ωB97M-V/SMD//B3LYP-D4 gives Si–O bond cleavage in Si(OSiH3)2Cl-OSiH3 (a cluster model of SiO2) by H3PO4 in aqueous solution (3 additional explicit H₂O, etchant at 1 mol L⁻¹, associative reaction path) (remark: this method missed its lab check) a Gibbs energy barrier at 25 °C (largest rise from the reactants or any minimum reached first) of 79.3 kJ/mol, a log10 of the Eyring rate per bond in s⁻¹ (25 °C, 1 mol/L of etchant) of -1.1 and a log10 of the second-order Eyring rate constant per bond in L mol⁻¹ s⁻¹ (25 °C, dilute limit) of -1.1. rev-vdW-DF2 gives Cu(hfac)2 adsorbed on Al-terminated θ-CuAl2(001) precovered with 0.5 hfac per nm² (1.83 nm² cell, hfac: hexafluoroacetylacetonate) (remark: this method missed its lab check on clean surfaces; an adsorbed state may be short-lived; it may split as it lands) an adsorption energy (negative if bound) of -5.82 eV and a change in adsorption energy from the clean surface (positive if weaker) of 0.34 eV. RPBE-D3//r2SCAN+rVV10 gives butanal adsorbed on amorphous SiO2 with 4.1 OH per nm² (coverage 0.69 per nm², reacted: its O on 1 Si, 1 of its C on 1 O, inserted into a surface bond, and in the surface 1 Si-O bond opened) (remark: the same calculation in r2SCAN+rVV10 missed its lab check; one small patch, and a learned potential made the glass; the surface is metastable, as it has a lower form; other products may be lower) a reactive adsorption energy from the gas (negative if exothermic) of -1.21 eV. LAK on r2SCAN geometries predicts that an O vacancy holding one H (charge 0; as H on metal; the missing O was bonded to 1 Ga and 2 Zn; nearest metals Ga at 1.7 Å, Zn at 1.8 Å, Zn at 1.8 Å, In at 3.1 Å and Zn at 3.5 Å) in InGaZnO4 in a low-density amorphous state at 5.24 g/cm³ (remark: not checked against measurements; a learned potential made the glass; it may ionize in a larger cell; this form is never the stable one in HSE06) has a standard deviation of the whole ESR pattern from In, Ga and H hyperfine splittings of 62.6 mT, a standard deviation of the whole ESR pattern from In, Ga and H hyperfine splittings (without the nucleus that adds most) of 43.3 mT and a participation ratio of the spin (as a share of a cell of about 170 atoms) of 0.052.